DFT results

With r2SCAN, we obtain for ordered Sn0.25Ge0.75O2 [#113] a mass density of 6.44 g/cm^3, an energy relative to competing phases of 33 meV per atom and a cohesive energy per atom of 4.93 eV/atom.
Calculations on RbYO2 [R-3m] with r2SCAN+rVV10 yield a mass density of 5.08 g/cm^3, an energy relative to competing phases of -133 meV per atom and a cohesive energy per atom of 5.74 eV/atom.
Calculations on PdMgBa [#129] with PBEsol yield a mass density of 5.51 g/cm^3 and a N(E_F) of 0.35 per eV per atom.
Calculations on VBO4 [#82] with PBEsol yield a mass density of 2.32 g/cm^3 and an energy relative to competing phases of -8 meV per atom.